1. TaRuB (Pmma), r²SCAN geometry, b < c < a setting: LAK ballistic conductance per unit area across the (111) plane 0.764 ×10¹⁵ S/m²
2. beta-Ta₂H, r2SCAN-relaxed structure, a < b < c: LAK ballistic conductance per unit area across the (001) plane 0.733 ×10¹⁵ S/m², ballistic conductance per unit area across the (100) plane 0.883 ×10¹⁵ S/m², ballistic conductance per unit area across the (010) plane 0.741 ×10¹⁵ S/m², ballistic conductance per unit area across the (110) plane 0.818 ×10¹⁵ S/m², ballistic conductance per unit area across the (101) plane 0.827 ×10¹⁵ S/m², ballistic conductance per unit area across the (011) plane 0.786 ×10¹⁵ S/m²